- tetragonal GeSe (germanium monoselenide) [I4/m]: r2SCAN+rVV10 shifted to the HSE06 gap refractive index at 589 nm (across c) 3.93, refractive index at 589 nm (along c) 3.32 [observed: GeSe (Pnma): refractive index = 4.25 (at 589 nm)]